First-principles data

At the WC level, ordered Mg₀.₅Zn₀.₅Cl₂ (space group C2/m) shows an average electron effective mass of 0.45 m_0.
According to PBEsol, a neutral tellurium antisite on the lead site (site 5 of 6) in ordered PbSe₀.₅Te₀.₅ (space group P1) (vs. pure elements, 24 atoms/cell) has a formation energy E_f of 1.74 eV.